Task: estimate the PET-OMat-S (machine-learned potential) result for hexagonal Co1 Hf6 S2 (space group P$\bar{6}$2m, No. 189).
Answer: elastic constant C44 84.56 GPa, Poisson's ratio (Hill average) 0.292, longitudinal speed of sound in a polycrystal 4.172 km/s, transverse speed of sound in a polycrystal 2.263 km/s and elastic Debye temperature 287.7 K

Q: What does MACE-MPA-0 (machine-learned potential) give for tetragonal Al1 Pt9 Sn2 (space group P4/mmm, No. 123)?
A: The elastic constant C44 is 71.10 GPa, the Poisson's ratio (Hill average) is 0.372, the longitudinal speed of sound in a polycrystal is 4.122 km/s, the transverse speed of sound in a polycrystal is 1.862 km/s and the elastic Debye temperature is 247.2 K.

Task: estimate the PET-OMat-S (machine-learned potential) result for trigonal Hf3 Nb1 Zn8 (space group P3m1, No. 156).
Answer: elastic constant C44 60.90 GPa, Poisson's ratio (Hill average) 0.270, longitudinal speed of sound in a polycrystal 4.476 km/s, transverse speed of sound in a polycrystal 2.512 km/s and elastic Debye temperature 328.9 K

Task: estimate the PET-OMat-S (machine-learned potential) result for YPdP (space group P-6m2).
Answer: elastic constant C44 49.57 GPa, Poisson's ratio (Hill average) 0.310, longitudinal speed of sound in a polycrystal 5.249 km/s, transverse speed of sound in a polycrystal 2.756 km/s and elastic Debye temperature 343.6 K

Q: What does MACE-MPA-0 (machine-learned potential) give for TiRuIr2 (space group P4/mmm)?
A: The elastic constant C44 is 169.8 GPa, the Poisson's ratio (Hill average) is 0.280, the longitudinal speed of sound in a polycrystal is 5.615 km/s, the transverse speed of sound in a polycrystal is 3.103 km/s and the elastic Debye temperature is 421.9 K.

Task: estimate the MACE-MPA-0 (machine-learned potential) result for SrTaBiO6 (space group P312).
Answer: elastic constant C44 29.14 GPa, Poisson's ratio (Hill average) 0.303, longitudinal speed of sound in a polycrystal 4.309 km/s, transverse speed of sound in a polycrystal 2.292 km/s and elastic Debye temperature 303.2 K

Task: estimate the PET-MAD-S 1.6 (machine-learned potential) result for rhombohedral Ag3 Nb1 S3 Te1 (space group R3m, No. 160).
Answer: elastic constant C44 11.60 GPa, Poisson's ratio (Hill average) 0.278, longitudinal speed of sound in a polycrystal 2.682 km/s, transverse speed of sound in a polycrystal 1.486 km/s and elastic Debye temperature 160.2 K

Q: What does optPBE-vdW give for cubic Co1 Ga1 Os1 Zr1 (space group F$\bar{4}$3m, No. 216)?
A: The elastic constant C44 is 83.33 GPa, the Poisson's ratio (Hill average) is 0.321, the longitudinal speed of sound in a polycrystal is 5.082 km/s, the transverse speed of sound in a polycrystal is 2.612 km/s and the elastic Debye temperature is 351.6 K.